DFT results

| Compound | Symmetry | Case | Functional | Remark | Quadrupole coupling eQVzz/h of ¹⁷O [MHz] | Field-gradient asymmetry η |
|---|---|---|---|---|---|---|
| monoclinic hafnium dioxide | P21/c | complex formed by tin at the hafnium position and tantalum at the hafnium position, charge 0, spin 1/2, about C1 symmetry, nucleus: O with 1 Ta at 2.10 Å, 2 Hf at 2.14 to 2.23 Å and 1 Sn at 2.41 Å, 2.41 Å from the atom with the most spin | HSE | this charge is never the stable one; the sign means little, as η is near 1 | 0.89 | 0.95 |